DFT results

DFT-HSE06 predicts that an As vacancy near the interface of pseudomorphic Al₀.₂₅Ga₀.₇₅As on GaAs(001) (6.4 Å into the GaAs from interface 1, at a site bonded to 4 Ga) (remark: one site in one model; this method missed its lab check) has an E(+1/-1) − EV, with EV of GaAs of 0.67 eV, a trap level (+1/-1) below EC of GaAs of 0.57 eV, an E(+1/-1) − EV, with EV of Al₀.₂₅Ga₀.₇₅As of 0.81 eV and a trap level (+1/-1) below EC of Al₀.₂₅Ga₀.₇₅As of 0.76 eV. DFT-r2SCAN predicts that O_i near Al₂O₃/Ga-terminated GaAs(001) (1.0 Å into the amorphous Al2O3 from interface 2, the lower cation-terminated (001) face of GaAs against Al2O3, bonded to 1 Al + 2 Ga at charge +2, bonded to 1 Al + 2 Ga at charge -2) (remark: one site in one model; one charge is only metastable; includes a wider rearrangement of the stack; the defect moves or rebonds away from this site; not converged with the cell's size; its depth differs with its charge; the same calculation in HSE06 missed its lab check) has an E(+2/0) − EV, with EV of GaAs of -0.19 eV. HISS gives a near-interface arsenic vacancy in the HfO₂/Ga-terminated GaAs(001) stack (1.8 Å into the GaAs from interface 1, the upper cation-terminated (001) face of GaAs against HfO2, at a site bonded to 4 Ga) (remark: one site in one model; the defect moves or rebonds away from this site; not converged with the cell's size; the same calculation in HSE06 missed its lab check) an E(-1/-3) − EV, with EV of GaAs of 1.21 eV.